Computed values

reaction Cu(P(CH3)3)(acac)* → Cu(acac)* + P(CH3)3* on Al/Cu-terminated θ-CuAl2(101), acac: acetylacetonate | optB88-vdW//rev-vdW-DF2 (remark: this method puts whole depositions too far uphill) | reaction energy relative to isolated adsorbed species, without coadsorbate interactions -0.53 eV
the reaction Ru(C6H6)* → Ru* + C6H6* on Al/Ru-terminated RuAl(110) | rev-vdW-DF2 (remark: this method puts whole depositions too far uphill) | reaction energy relative to isolated adsorbed species, without coadsorbate interactions 0.54 eV
amorphous SiBCN (hydrogen content 8 at.%, cell composition Si28B24N54C8H10), reaction Si-C + CH3OH → Si-OCH3 + H-C of one molecule with one Si-C bond, 3-bond average, typical sites | r²SCAN on r²SCAN+rVV10 geometries (remark: the same calculation in r2SCAN+rVV10 missed its lab check on reaction energies; the glass is a bond-switching model; this glass's gap and easiest reactions may be those of defects; many such bonds gave no path; at some sites the attacked bond doesn't fully break) | Δ_rE relative to the infinitely separated molecule and glass, negative if exoergic 3.30 eV
reaction Ti(N(CH3)2)3* → Ti(N(CH3)2)2* + N(CH3)2* on Si/Ti-terminated C54-TiSi2(131) (axes a < b < c) | RPBE//rev-vdW-DF2 (remark: this method puts whole depositions too far uphill) | reaction energy relative to isolated adsorbed species, without coadsorbate interactions -0.30 eV
the reaction CF3C(O)2CC(CF3)O* → CC(CF3)O* + CF3C(O)O* on Rh(100) | rev-vdW-DF2 (remark: not checked against measurements) | reaction energy relative to isolated adsorbed species, without coadsorbate interactions -0.64 eV
glassy Ta3N5, reaction Ta-N + HCl → Ta-Cl + H-N of one molecule with one Ta-N bond, for one 1.89 Å Ta–N bond chosen for its low-energy transition state, attacked Ta coordinated by 5 N, leaving N by 3 Ta, Ta–N–Ta angles 93° and 172° to that bond | r²SCAN on r²SCAN+rVV10 geometries (remark: the same calculation in r2SCAN+rVV10 missed its lab check on reaction energies; a learned potential made the glass; other bonds change too; the search is unsure in glasses with a metal; the molecule splits at another bond first; the attacked bond doesn't fully break) | Δ_rE relative to the infinitely separated molecule and glass, negative if exoergic 0.57 eV
dissociation of adsorbed SiH2OC(CH3)(CHC(CH3)(O)) into adsorbed acetylacetonate (acac) and adsorbed SiH2 on the Co/Si-terminated (110) surface of CoSi2, acac: acetylacetonate | r²SCAN+rVV10//rev-vdW-DF2 (remark: not checked against measurements) | reaction energy relative to isolated adsorbed species, without coadsorbate interactions 0.32 eV
reaction Ru(C6H6)(chd)* + O* → Ru(cyclo[CH2CHCHCHCHCH])(C6H6)* + OH* on Ru(10-11), chd: 1,3-cyclohexadiene | RPBE//rev-vdW-DF2 (remark: this method puts whole depositions too far uphill; an adsorbate's ring lies on the surface, and has nearly left its metal) | reaction energy relative to isolated adsorbed species, without coadsorbate interactions -1.55 eV
the reaction AlH2(Cp)* → AlH(Cp)* + H* on Al-terminated NiAl(100) | RPBE//rev-vdW-DF2 (remark: this method puts whole depositions too far uphill; an adsorbate's ring lies on the surface, and has nearly left its metal) | reaction energy relative to isolated adsorbed species, without coadsorbate interactions -0.06 eV
the reaction N2O* → N2* + O* on Mo(110) precovered with 10.7 CO per nm², 1.12 nm² cell | optB88-vdW//rev-vdW-DF2 (remark: not checked against measurements; an adsorbed state may be short-lived; the layer rearranges into a higher form than its reference, and a lower one may exist) | reaction energy relative to isolated adsorbed species, without coadsorbate interactions -2.51 eV
bond-breaking step CH3NH* → CH3* + NH* on η2-CuAl(001) (b < c < a) terminated in Al/Cu | rev-vdW-DF2 (remark: not checked against measurements) | reaction energy relative to isolated adsorbed species, without coadsorbate interactions -0.02 eV
the reaction HfF4* → HfF3* + F* on Hf/N-terminated HfN(100) | r²SCAN+rVV10//rev-vdW-DF2 (remark: this method puts whole depositions too far uphill) | reaction energy relative to isolated adsorbed species, without coadsorbate interactions 0.34 eV
c-[C(CH2)CHCHCHCH]* + O* → c-[C(CH)CHCHCHCH]* + OH* on Ir(100) | r²SCAN+rVV10//rev-vdW-DF2 (remark: not checked against measurements) | reaction energy relative to isolated adsorbed species, without coadsorbate interactions 0.02 eV
splitting of chemisorbed SiH2Br into adsorbed SiH2 and a bromine adatom on Si-terminated Mo5Si3(110) | rev-vdW-DF2 (remark: not checked against measurements) | reaction energy relative to isolated adsorbed species, without coadsorbate interactions -0.27 eV
bare MgO(100), ligand transfer O* + MoF6 → O-MoF5* + F*, which hands F to a top Mg atom (originally bonded to 5 O), 1.41 nm² cell | rev-vdW-DF2//r²SCAN+rVV10 (remark: not checked against measurements; includes a rearrangement of the surface; its electronic state is in doubt; the path was followed in a higher electronic state) | reaction energy with the separated reactants as the zero of energy -0.73 eV
CH3NH* → CH3* + NH* on the Mo/Si-terminated tetragonal MoSi2(110) surface | r²SCAN+rVV10//rev-vdW-DF2 (remark: not checked against measurements) | reaction energy relative to isolated adsorbed species, without coadsorbate interactions -0.67 eV
amorphous SiO2 of ordinary density, built by bond switching, reaction Si-O + H2 → Si-H + H-O of one molecule with one Si-O bond, mean over 3 typical bonds | r²SCAN+rVV10 (remark: this method missed its lab check on reaction energies; the glass is a bond-switching model) | Δ_rE relative to the infinitely separated molecule and glass, negative if exoergic 1.59 eV
elementary step POF3* + * → PF2O* + F* on Pt(111) | r²SCAN+rVV10//rev-vdW-DF2 (remark: not checked against measurements) | reaction energy relative to isolated adsorbed species, without coadsorbate interactions 0.03 eV
reaction Al(CH3)(Cp)* → Al(Cp)* + CH3* on Al-terminated Ni2Al3(10-11) | r²SCAN+rVV10//rev-vdW-DF2 (remark: this method puts whole depositions too far uphill) | reaction energy relative to isolated adsorbed species, without coadsorbate interactions -0.33 eV
amorphous SiOCN (hydrogen content 11 at.%, cell composition Si40O40N18C10H14), reaction Si-N + CH3OH → Si-OCH3 + H-N of one molecule with one Si-N bond, single representative site, bond length 1.78 Å, nearest neighbors 1 O, 2 N and 1 C for the attacked Si and 3 Si for the leaving N, Si–N–Si angles of 109° and 126° with the breaking bond | r²SCAN on r²SCAN+rVV10 geometries (remark: the same calculation in r2SCAN+rVV10 missed its lab check on reaction energies; the glass is a bond-switching model; the attacked bond doesn't fully break) | Δ_rE relative to the infinitely separated molecule and glass, negative if exoergic 1.94 eV
reaction Zr(cyclo[CCHCHCHCH])(N(CH3)2)3* → Zr(N(CH3)2)3* + cyclo[CCHCHCHCH]* on Al-terminated D023-ZrAl3(110) | optB88-vdW//rev-vdW-DF2 (remark: this method puts whole depositions too far uphill) | reaction energy relative to isolated adsorbed species, without coadsorbate interactions 0.10 eV
bare monoclinic HfO2(-111), etch step F2(g) → F (on 1 Hf) + F (on 2 Hf), with the surface's O-Hf and O-O formed, and Hf-O parted (F2 breaking its F-F bond), 1.31 nm² cell | ωB97M-V//r²SCAN+rVV10 (remark: not checked against measurements; other bonds change too) | reaction energy with the separated reactants as the zero of energy -3.43 eV
Ge(100)-(2×1), with one OH and one H on each dimer, and every OH on the same side of the row, etch step (*Ge)2(*GeH)Ge(OH) + HBr(g) → (*Ge)2(*GeH)GeBr + H2O(g) (HBr replacing OH), at the Ge that starts bonded to O at 1.80, Ge at 2.44, Ge at 2.45 and Ge at 2.52 Å, whose 1.80 Å bond breaks, 1.28 nm² cell | HSE06-D3(BJ)//r²SCAN+rVV10 with a CCSD(T) cluster correction (remark: not checked against measurements) | ΣE(isolated products) − ΣE(isolated reactants) -0.83 eV | reaction energy ΔE_r (free reactants to adsorbed products, desorption excluded) -1.37 eV | desorption energy E_des of the volatile product 0.54 eV
surface step WCl6* + H* → WCl5* + HCl* on the (110) face of tungsten | optB88-vdW//rev-vdW-DF2 (remark: this method puts whole depositions too far uphill) | reaction energy relative to isolated adsorbed species, without coadsorbate interactions -1.42 eV
amorphous Ta2O5 with 4.7 OH per nm², reaction O-Zr(C5H5)(NMe2)2* + H2O → O-Zr(C5H5)(NMe2)(OH)* + HNMe2 (co-reactant's ligand exchange; following O-H* + ZrCp(NMe2)3 → O-Zr(C5H5)(NMe2)2* + HNMe2; the grafted Zr is bonded to one O of the surface; one surface proton has also moved), 1.27 nm² cell | rev-vdW-DF2//r²SCAN+rVV10 (remark: not checked against measurements; one patch of a glass that a learned potential made; other bonds change too; the starting surface has a lower form) | energy change on going from the separated reactants to the separated products -1.45 eV | E(adsorbed products) − E(separated reactants), before desorption -2.07 eV | desorption energy E_des (gaseous product) 0.62 eV
AlN(10-10) terminated by Al–NH2 and N–H groups (one per surface Al and N, respectively), reaction N-H* + ZrCl4 → N-ZrCl3* + HCl (first ligand exchange), cell area 0.93 nm² | r²SCAN+rVV10 (remark: not checked against measurements; other bonds change too) | final-state energy with the by-product desorbed, referenced to the isolated reactants -0.51 eV | energy of reaction with all products still adsorbed, relative to the isolated reactants -2.22 eV | desorption energy of the gaseous byproduct 1.70 eV
bare Re(0001) surface, reaction TiCl4 → TiCl3* + Cl* (dissociative adsorption), 1.05 nm² supercell | RPBE//r²SCAN+rVV10 (remark: not checked against measurements; other bonds change too) | reaction energy with the separated reactants as the zero of energy, to the product -0.59 eV
bare Al(111), reaction F* + H* → HF (ligand's removal by adsorbed hydrogen; following HF → F* + H*), 1.10 nm² cell | r²SCAN+rVV10 (remark: not checked against measurements) | reaction energy to the separated products 1.27 eV | energy of reaction to the adsorbed products (desorption not included) 1.11 eV | desorption energy E_des (gaseous product) 0.17 eV
glassy SrTiO3, reaction Sr-O + NH3 → Sr-NH2 + H-O of one molecule with one Sr-O bond, one Sr–O bond (2.54 Å, chosen for a low saddle-point energy), Sr under attack 6-fold coordinated by O, leaving O shared by 1 Ti and 3 Sr at 98°, 109° and 133° to the bond | r²SCAN on r²SCAN+rVV10 geometries (remark: the same calculation in r2SCAN+rVV10 missed its lab check on reaction energies; a learned potential made the glass; other bonds change too; the search is unsure in glasses with a metal; the attacked bond doesn't fully break) | Δ_rE relative to the infinitely separated molecule and glass, negative if exoergic 0.41 eV
hydroxylated monoclinic ZrO2(001) surface bearing 7.5 bridging OH per nm², reaction O-H* + O-Zr(C5H5)(NMe2)2* → (O)2Zr(C5H5)(NMe2)* + HNMe2 (later ligand exchange; following O-H* + ZrCp(NMe2)3 → O-Zr(C5H5)(NMe2)2* + HNMe2; the grafted Zr is bonded to two O and one OH of the surface), cell area 1.07 nm² | RPBE//r²SCAN+rVV10 (remark: not checked against measurements) | reaction energy to the separated products -1.32 eV | reaction energy, separated-product limit, at the best site found -1.52 eV | ΔE_r to the adsorbed state, before desorption -1.44 eV | desorption energy of the gaseous byproduct 0.12 eV
H-terminated Si(110) (one H per surface Si atom), etch step (*Si)(*SiH)2SiH + F2(g) → (*Si)(*SiH)2SiF + HF(g) (F2 replacing H), cell area 1.25 nm² | rev-vdW-DF2//r²SCAN+rVV10 (remark: not checked against measurements) | ΣE(isolated products) − ΣE(isolated reactants) -6.40 eV
glassy Si4O5N2, reaction Si-N + HCl → Si-Cl + H-N of one molecule with one Si-N bond, minimum from a search over such bonds | rev-vdW-DF2 on r²SCAN+rVV10 geometries (remark: the same calculation in r2SCAN+rVV10 missed its lab check on reaction energies; a learned potential made the glass) | Δ_rE relative to the infinitely separated molecule and glass, negative if exoergic -1.21 eV